First-principles data

- bare Ru(0001) versus methylated amorphous SiO2 (a model of SiOCH), with 2.8 Si-CH3 and 1.4 OH per nm², initial uptake of (2,4-dimethylpentadienyl)(ethylcyclopentadienyl)ruthenium after the inhibitor trimethoxy(propyl)silane (100 Pa; a layer with a one-molecule gap in each cell wherever it stays), precursor at 10 Pa: transition-state theory on optB88-vdW//r2SCAN+rVV10 (no better than guessing on published processes) (remark: r2SCAN+rVV10 missed its lab check on sticking probabilities; first steps on ideal surfaces, not a film's selectivity; one patch of a glass that a learned potential made; the limits are for a further step that takes 1 s or no time; the slab may have a lower form; this approach missed its lab check on selectivity; uptake on SiOCH may be too low) lower bound on the uptake rate on Ru(0001) relative to that on SiOCH at 150 °C, as log10 7.4, upper limit of log10(R_Ru(0001)/R_SiOCH) for uptake at 150 °C 8.9